Simulation summary

Compound & Space group & System & Theory & Energy relative to the unstrained cell [meV/atom] & Uniaxial stress, positive in tension [GPa] \\
\hline
NaAgCdSeS & No. 156 & uniaxial ε_[1-100] = +3%, ε$_⊥$ = 0 & CHGNet 0.3.0 (machine-learned potential) & 1.848 & 0.898 \\